Computed values

With r2SCAN+rVV10, we obtain for the reaction Ti-O + H2O → Ti-OH + H-O of one molecule with one Ti-O bond in vitreous TiSi2O6 (at a representative 1.81 Å Ti–O bond, with the attacked Ti coordinated by 4 O, and the leaving O by 1 Si and 1 Ti at 155° to that bond) (remark: this method missed its lab check on reaction energies; a learned potential made the glass; the search is unsure in glasses with a metal; the attacked bond doesn't fully break) a free energy of reaction (each gas at 1 bar, 25 °C) of 0.56 eV, a free energy of reaction (each gas at 1 bar, 400 °C) of 1.14 eV and a free energy of reaction (each gas at 1 bar, 900 °C) of 1.88 eV.
With HSE, we obtain for the V_Si-V_C associate in zinc-blende silicon carbide (3C polytype, charge -1, spin 1/2, about Cs symmetry, nucleus: Si with 4 C at 1.88 to 1.89 Å, 4.62 Å from the atom with the most spin) (remark: the isotropic part lacks core polarization) an isotropic ²⁹Si hyperfine coupling a of -4.92 MHz and an axial ²⁹Si hyperfine coupling b (A∥ = a + 2b) of -0.91 MHz.
Calculations on a Pca2_1 ZrO2 (010) slab in vacuum (6 cation layers) (polar c axis, coverage of 1 HF per 27 Å² on each face) with r2SCAN+rVV10 (remark: not checked against measurements) yield a mean cation Bader charge in cation layer 1 (counted from the surface, mean of both faces) of 2.66 e, a mean cation Bader charge in cation layer 2 (counted from the surface, mean of both faces) of 2.67 e and a mean cation Bader charge in cation layer 3 (counted from the surface, mean of both faces) of 2.68 e.
With r2SCAN ΔSCF, we obtain for an In atom (neighbours O at 2.04, 2.09, 2.16, 2.21, 2.38 and 2.43 Å; nearest metal Ga at 3.07 Å) in low-density a-InGaZnO4 model with ρ = 5.24 g·cm⁻³ (quenched, defect-free, sample ID 7) (remark: not checked against measurements; a learned potential made the glass) a core-level In 3d binding-energy shift (relative to its element's mean in the defect-free film) of -0.15 eV.
With r²SCAN, we obtain for a Ga atom (bonded to 6 O; 3.57 Å from the defect) at interstitial H (charge -1; as H on metal; nearest metals Ga at 1.6 Å, Ga at 2.0 Å, Ga at 2.7 Å, Ga at 2.8 Å and Ga at 3.2 Å) in amorphous Ga2O3 (remark: not checked against measurements; a learned potential made the glass; usually not the lowest form at this charge; without the cell's charged background, about 0.2 eV higher per unit of positive charge; with the core hole its sign may differ) an initial-state Ga 1s binding-energy shift (relative to its element's mean in the defect-free film) of -0.08 eV and an initial-state Ga 1s binding-energy shift (relative to the same atom without the defect) of -0.11 eV.
Calculations on an N atom (in C6H19N3Si; bonded to H, 2 C and Si) of reacted SiH(NMe2)3 (rearranged) on Ir(111), with a quarter layer of O in fcc hollows (2×2) (coverage 0.98 per nm²) with r2SCAN on r2SCAN+rVV10 geometries (remark: other products may be lower) yield a Bader charge of N (ground state) of -1.42 e.
Calculations on HCl attack on an In(OH)2(H2O)-AsH2 cluster representing InAs with In–As bond rupture in aqueous medium (1 M pre-complexed etchant, +3 explicit H2O, new metal-ligand bond forms first) with ωB97M-V/C-PCM//B3LYP-D4 (remark: this method missed its lab check; the metal has fewer neighbors than in many solids, so may react far more easily than its film; the metal may hold too few waters; ωB97M-V's barriers on metals are below measured ones) yield a Gibbs energy barrier at 25 °C (largest rise from the reactants or any minimum reached first) of 118.5 kJ/mol and a log10 of the Eyring rate per bond in s⁻¹ (25 °C, 1 mol/L of preassociated etchant) of -8.0.
Calculations on the reaction Ni* + 2 Cl* + H2O(g) → Ni vacancy + NiCl(OH)(g) + HCl(g) at a top Ni atom (originally bonded to 5 Cl) on NiCl2(10-14) (1.44 nm² cell) with RPBE//r2SCAN+rVV10 (remark: r2SCAN+rVV10 missed its lab check on which materials etch) yield an overall reaction energy per atom removed of 2.13 eV.
Calculations on the surface reaction C5H5* → cyclo[CCHCHCHCH]* + H* on Al3Ta(110) (Al termination) with RPBE//rev-vdW-DF2 yield an activation barrier from the adsorbed reactant of 1.75 eV.
With ωB97M-V//ωB97X-D3(BJ), we obtain for the gas-phase dissociation Cu(OH)(Me-amd)⁻ (rearranged) → Cu(Me-amd) + OH⁻ (Me-amd: N,N'-dimethylacetamidinato) (remark: not checked against measurements; the double hybrid and the other functionals disagree) a dissociation energy at 0 K of 3.56 eV.
Calculations on solid Mo(C20H30Si)H2 (C20H30Si has SMILES Cc1c(C)c(C)[c-]([Si](C)(C)[c-]2c(C)c(C)c(C)c2C)c1C) (hypothetical molecular crystal isostructural with its tungsten counterpart, space group P-1, 4 formula units per primitive cell) with PBE0-D4//rev-vdW-DF2 (remark: the same calculation in rev-vdW-DF2 missed its lab check on differences between like compounds) yield a static sublimation energy (no vibrations) of 115.1 kJ/mol, a sublimation enthalpy at 298 K (estimated as the static energy minus 2RT) of 110.1 kJ/mol and a D4 dispersion part of the static sublimation energy of 128.8 kJ/mol.
With r²SCAN, we obtain for glide by [100] on the (011) slip plane of indium [No. 139] a slip vector length of 3.235 Å.
With LC-ωPBE-D3(BJ)/SMD//B3LYP-D4, we obtain for the aqueous oxidation of the Si-As bond of Si(OH)3-AsH2 (a cluster model of arsenic-doped silicon) by peracetic acid (3 further explicit waters, etchant at 1 mol/L, multistep oxidation) (remark: this method missed its lab check) a Gibbs energy of the reactant complex relative to the separated reactants (25 °C) of 20.1 kJ/mol, a Gibbs energy of the first transition state relative to the separated reactants (As-O forms and O-O breaks, 25 °C) of 104.2 kJ/mol, a Gibbs energy of the first intermediate relative to the separated reactants (with the bond whole after the oxidant has split, 25 °C) of -264.2 kJ/mol, a Gibbs energy of the second transition state relative to the separated reactants (Si-O forms, 25 °C) of -246.3 kJ/mol, a Gibbs energy of the second intermediate relative to the separated reactants (adduct after the oxidant has split, 25 °C) of -254.4 kJ/mol and a Gibbs energy of the third transition state relative to the separated reactants (Si-As breaks, 25 °C) of -249.5 kJ/mol.
Calculations on the V_O-N_O associate in cubic yttrium oxide [No. 206] (charge +1, atom: Y with 1 N at 2.17 Å and 4 O at 2.18 to 2.31 Å, 2.2 Å from the defect) with HSE06 ΔSCF on r2SCAN geometries (remark: such values missed their lab check, which had only other elements) yield a core-level Y 3d binding-energy shift (relative to the same site in the perfect crystal) of -0.44 eV and a core-level Y 3d binding-energy shift (relative to the mean over Y's sites in the perfect crystal) of -0.47 eV.
With r2SCAN+rVV10, we obtain for one HF molecule on free-standing monolayer h-BN with a divacancy (at the bottom of the physisorption potential well) (remark: the molecule can also react with the sheet) a distance of its centre of mass from the sheet's mid-plane of 2.59 Å, a lateral distance of its centre of mass from the defect's centre of 0.71 Å, an angle between the line from the molecule's F to its H and the normal that points away from the sheet of 154 degrees, a Bader charge of the molecule of -0.06 e, a shortest distance from the molecule's H to the sheet's N of 1.81 Å and a F-H bond length in the molecule of 0.952 Å.
Calculations on the reaction Ti* + NbCl5(g) → [1 Nb in Ti's place, with 1 Cl adsorbed]* + TiCl4(g) at a top Ti atom (originally bonded to 5 O) on bare rutile-phase TiO2(110) slab (lateral cell area of 1.15 nm²) with r2SCAN+rVV10 (remark: not checked against measurements; sensitive to the slab's thickness) yield a reaction energy of the conversion of -0.79 eV.
With transition-state theory on rev-vdW-DF2//r2SCAN+rVV10, we obtain for methoxo(methyl)bis(methylcyclopentadienyl)hafnium adsorbed on a full inhibitor layer of 3-hexyne (bound by hexyne → C6H9* + ½ H2; 3.2 per nm²) on bare Ru(0001) surface (in-plane cell area 1.57 nm², pressure of the gas 10 Pa) (remark: not checked against measurements; with estimated vibrations) a log10 of the equilibrium fractional coverage by the intact molecule, ignoring reactions (250 °C) of -9.6.
Calculations on the dissociation of adsorbed MoONCl2 into adsorbed MoONCl and Cl on Mo/N-terminated β-Mo2N(001) with harmonic transition-state theory on r2SCAN+rVV10//rev-vdW-DF2 (remark: the same calculation in rev-vdW-DF2 missed its lab check on barriers) yield a log10 of the forward rate constant in s⁻¹ (200 °C) of 11.3, a log10 of the forward rate constant in s⁻¹ (300 °C) of 11.6, a log10 of the forward rate constant in s⁻¹ (400 °C) of 11.8 and a log10 of the backward rate constant in s⁻¹ (300 °C, per site at unit coverages) of 11.1.
Calculations on the first intermediate in the H2SO4-assisted hydrolysis of the Si-N bond of the silicon nitride cluster model Si(NH2)3-NH2 in aqueous solution (3 further explicit waters, etchant at 1 mol/L, its parts already together, associative path; at this point: adduct) with ωB97M-V/SMD//B3LYP-D4 yield a Si-N Wiberg bond order (bond to the leaving group) of 0.45, an intrinsic atomic orbital charge on the central Si of 1.74 e, an intrinsic atomic orbital charge on the leaving N of -0.77 e and a Si-O Wiberg bond order (new bond) of 0.47.
With scalar-relativistic LDA, we obtain for an isolated pair of neutral Zn and Os atoms (lowest electronic state found, head-on collision, by centre-of-mass energy) (remark: not checked against measurements; lacks spin-orbit coupling, which matters here) a distance of closest approach (at 1 eV) of 1.903 Å, a distance of closest approach (at 3 eV) of 1.786 Å, a distance of closest approach (at 10 eV) of 1.584 Å, a distance of closest approach (at 30 eV) of 1.358 Å and a distance of closest approach (at 100 eV) of 1.099 Å.
With HSE06 on r2SCAN geometries (VASP), we obtain for Zr on Al's site at the intrinsic stacking fault on (111) in AlN [F-43m] (charge +1) (remark: not checked against measurements; uncertain by about 0.02 eV from the potential step across the fault) a segregation energy (on the site nearest the fault plane, negative if bound, from the side of the polar fault on which the guest's energy is lower) of 0.185 eV and a segregation energy (on the lowest site near the fault, negative if bound, from the side of the polar fault on which the guest's energy is lower) of -0.065 eV.
Calculations on a C atom (bonded to 3 H and C; C-C 1.53 Å; one of 3 alike) of gaseous (tert-butylimido)tris(diethylamido)tantalum (Ta(NtBu)(NEt2)3) (free molecule) with HSE06 ΔSCF on r2SCAN+rVV10 geometries (remark: its lab check passed, but lacked some of these elements) yield a core-level C 1s binding energy (from the vacuum level, calibrated to one measured line) of 289.71 eV and a core-level C 1s binding-energy shift (relative to C bonded to 4 H in gaseous CH4) of -1.13 eV.
Calculations on the O + Cs system (two neutral atoms in free space) (state: lowest found, energy reference: free atoms) with scalar-relativistic PBE0 (remark: not checked against measurements) yield an interaction energy (1.8 Å apart) of -1.841 eV and an interaction energy (2 Å apart) of -2.821 eV.
With CCSD(T)//ωB97X-D3(BJ), we obtain for the gas-phase dissociative ionization e⁻ + ZrCpH3 → ZrH3 + Cp⁺ + 2 e⁻ (remark: not checked against measurements) a thermochemical threshold energy at 0 K of 13.21 eV.
Calculations on a C_As center in cubic boron arsenide (chemical potentials referenced to the elemental phases) with rev-vdW-DF2 with HSE06 band edges (remark: not checked against measurements) yield a formation energy with Fermi level in mid gap of 1.10 eV and a most stable charge with Fermi level in mid gap of -1 e.
Calculations on W lattice-matched in-plane to an Zn(0001) substrate with r2SCAN+rVV10 yield a lower principal misfit strain (positive if stretched) (against its own bcc (110)) of -17.9 %, a higher principal misfit strain (positive if stretched) (against its own bcc (110)) of 0.5 % and a biaxial misfit strain (positive if stretched) (against fcc (111) at the same volume per atom) of -7.9 %.
With harmonic transition-state theory on r2SCAN+rVV10//rev-vdW-DF2, we obtain for the reaction Al(N(CH3)2)(CH3)* → Al(CH3)* + N(CH3)2* on Al-terminated Al3Ti(110) (remark: the same calculation in rev-vdW-DF2 missed its lab check on barriers) a log10 of the forward rate constant in s⁻¹ (200 °C) of 4.4, a log10 of the forward rate constant in s⁻¹ (300 °C) of 6.0, a log10 of the forward rate constant in s⁻¹ (400 °C) of 7.0 and a log10 of the backward rate constant in s⁻¹ (300 °C, per site at unit coverages) of 7.6.
Calculations on the reaction Ti(N(CH3)2)2Cl2(g) + 3 SiH2I2(g) → TiSi2(s) + 2 CH3NCH2(g) + SiCl2(g) + 4 H2(g) + 6 I(g) with ωB97M(2) with measured sublimation enthalpies and rev-vdW-DF2's formation energy of the solid (remark: the same calculation in ωB97M-V missed its lab check) yield a reaction enthalpy at 298 K of 14.03 eV.
With HSE06 on r2SCAN geometries, we obtain for a Ga atom (neighbours O at 1.86, 1.87, 1.91 and 2.01 Å; nearest metal Zn at 2.91 Å; 5.91 Å from the defect) at an O vacancy holding one H (charge 0; as H on metal; the missing O was bonded to 2 Ga and 1 Zn; nearest metals Ga at 1.8 Å, Zn at 2.0 Å, Ga at 2.9 Å, Zn at 3.0 Å and Zn at 3.1 Å) in amorphous Ga-Zn mixed oxide with a molar Ga-to-Zn ratio of 1:1 (remark: not checked against measurements; a learned potential made the glass; this method's Ga and In couplings were 30 to 70% too small in two measured radicals; the isotropic part lacks core polarization; this form is never the stable one in HSE06) an isotropic ⁶⁹Ga hyperfine coupling of 51.8 MHz, a principal ⁶⁹Ga hyperfine value (smallest in size) of 49.4 MHz, a principal ⁶⁹Ga hyperfine value (middle in size) of 49.4 MHz and a principal ⁶⁹Ga hyperfine value (largest in size) of 56.6 MHz.
Calculations on a short-circuited Al(111)/wurtzite Al0.67Sc0.33N(0001)/Al(111) capacitor (8 cation planes thick, ordered alloy with zigzag chains of the rarer cation, fcc Al strained to fit the film, abrupt single-domain model, with 2/3 N added for each outermost cation at its top interface, polarized away from the top interface, planes counted from the interface that the polarization points away from) with r2SCAN+rVV10 (remark: not checked against measurements; an electrode reconstructed) yield a mean cation Bader charge in cation plane 1 of 2.24 e, a mean cation Bader charge in cation plane 2 of 2.23 e, a mean cation Bader charge in cation plane 3 of 2.23 e, a mean cation Bader charge in cation plane 4 of 2.23 e, a mean cation Bader charge in cation plane 5 of 2.23 e and a mean cation Bader charge in cation plane 6 of 2.23 e.
With r2SCAN+rVV10, we obtain for wurtzite GaN carrying Be on the cation sublattice at 2.08% site occupancy and O on the anion sublattice at 2.08% site occupancy (stress-free, Ga47BeN47O SQS supercell, one configuration) a volume per cation site of 22.48 Å³, a c/a ratio of 1.627 and a mean internal parameter u of 0.3764.
Calculations on a Ga atom (bonded to 4 O; 3.86 Å from the defect) at interstitial H (charge +1; as a hydroxyl; nearest metals In at 2.4 Å, Ga at 2.5 Å, In at 2.6 Å, Ga at 3.0 Å and Ga at 3.4 Å) in amorphous In-Ga mixed oxide with a molar In-to-Ga ratio of 1:5 with LAK on r2SCAN geometries (remark: such values missed their lab check; a learned potential made the glass) yield a quadrupole coupling C_Q of ⁷¹Ga of -13.5 MHz.